ordered Si0.5Ge0.25Sn0.25 (P3m1), ε_biax = -2% in the (10-10) plane / GFN1-xTB (tight binding) / E_strain: 8.462 meV per atom / mean biaxial stress (tension positive): -2.730 GPa
RuPdP (F-43m) / AM05 / density of states N(E) averaged over approximately EF ± 0.2 eV: 0.402 states/eV per atom / Fermi velocity averaged over the Fermi surface: 7.069 10⁵ m/s
NbNi2 (Immm) / GGA-PBEsol / volume: 12.6 Å^3/atom
LaFClI (R3m), ε_biax = -0.75% in the (0001) plane / r²SCAN+D3(BJ) / volume: 27.5 Å^3/atom